[SevenNet-0 (machine-learned potential)] γ′-Ni3Al: longitudinal speed of sound in a polycrystal = 5.928 km/s, transverse speed of sound in a polycrystal = 3.046 km/s, elastic Debye temperature = 453.3 K [lab value: Debye temperature 462 K (from elastic constants, from measured elastic moduli)]